DFT results

N$_2$S$_3$Cl$_2$ (chlorothiodithiazyl chloride) (P2$_1$, no. 4), nanosheet, thickness of 2 layers
functional: HSE06+D3
remark: doubtful
electron affinity (EA): 4.1 eV

Be$_2$N$_3$P (Cmc2$_1$, no. 36)
functional: HSE06
computed largest energy gap near the Fermi level: 6.329 eV
computed HOMO-LUMO gap: 6.329 eV

RhSn$_2$, thin film exposing the (101) face, slab thickness of about 11 Å
functional: GGA-PBEsol
DOS within ~0.2 eV of E$_F$: 0.574 states/eV per atom

GaAl5P6 (P-4m2), neutral P vacancy (site 2 of 3), 48-atom cell
functional: r²SCAN
maximum atom-resolved spin moment: 0.076 Bohr magnetons

Nb6Mo5Al (Immm), (001) surface, 6.8 Å film
functional: PET-MAD-S 1.6 (machine-learned potential)
surface energy per unit area: 2.9 J m-2

Mg3Y3PtPd2 (P31m), Zn substituting for Mg, 1 in 9
functional: r²SCAN
ΔE$_{sub}$: -0.1 eV

Ga$_3$Mg$_2$Pd (P6$_3$/mmc, no. 194)
functional: GGA-PBEsol
remark: doubtful
DOS within ~0.4 eV of E$_F$: 0.285 states/eV per atom

2H-niobium(IV) sulfide, Ge$_{S}$, site fraction 1/16
functional: BEEF-vdW
remark: doubtful: it includes the strain energy of another functional's geometry
ΔE$_{sub}$: 2.0 eV

GeLa$_2$Ru$_2$Si (P4mm, no. 99), Pb$_{Si}$, site fraction 1/4
functional: HSE06
remark: doubtful: it includes the strain energy of another functional's geometry
ΔE$_{sub}$: 1.7 eV

NaRhS$_2$ (P$\bar{3}$m1, no. 164)
functional: rSCAN
harmonic average of the effective mass of holes over crystal directions: 1.344 m₀

N$_2$TaY (Pnma, no. 62), La$_{Y}$, site fraction 1/8
functional: GGA-PBEsol
ΔE$_{sub}$: 1.0 eV

GaAl3B2P6 (C2), As substituting for P (next to 2 Al and 2 B), 1 in 18
functional: optB86b-vdW
remark: doubtful: it includes the strain energy of another functional's geometry
ΔE$_{sub}$: 0.4 eV